Computed values

1. orthorhombic GaLaO3, wavelength: 589: HSE06 with independent particles, at 589 nm refractive index at 589 nm, if that lies below the direct gap, on HSE06's bands 2.05, birefringence at 589 nm, if that lies below the direct gap, on HSE06's bands 0.025
2. phenacite-type Ge3N4, wavelength: 589: HSE06 with independent particles, at 589 nm refractive index at 589 nm, if that lies below the direct gap, on HSE06's bands 2.09, birefringence at 589 nm, if that lies below the direct gap, on HSE06's bands 0.029
3. Ca3Ti2O7 (calcium titanium oxide) (Cmcm, #63), wavelength: 589: HSE06 with independent particles, at 589 nm refractive index at 589 nm, if that lies below the direct gap, on HSE06's bands 2.11, birefringence at 589 nm, if that lies below the direct gap, on HSE06's bands 0.052